Simulation summary

Compound, Symmetry, Case, Method, Result
Pd9La2Sr, "R-3m, #166", under an applied pressure of 4 GPa, BEEF-vdW, density of states within about 0.4 eV of the Fermi level 0.524 states/eV per atom
NiMo2W, "P4/mmm, #123", -, DFT-LDA, density of states within about 0.2 eV of the Fermi level 0.797 states/eV per atom; mean Fermi velocity 5.280 10⁵ m/s
Bi4S3, "R-3m, #166", -, rev-vdW-DF2, volume 28.5 Å³/atom
In3Co2Zr3, "P-62m, #189", -, r²SCAN, lattice constant a 7.257 Å; lattice constant c 3.301 Å; density 8.118 g/cm³; mean distance to the nearest neighbour 2.767 Å
Fe2YCaO5, "P4/mmm, #123", -, GGA-PBEsol, magnetic moment 0.71 μB/atom
Bi2In3AgAu3, "C2221, #20", lattice fixed to that of Au3AgIn3Sb2, r²SCAN, density of states within about 0.4 eV of the Fermi level 0.331 states/eV per atom
Li5NI2, Immm, -, HSE, theoretical band gap 3.54 eV
Bi4Sn3O12, I4/mmm, -, MACE-MPA-0+D3(BJ) (machine-learned potential), volume 13.8 Å³/atom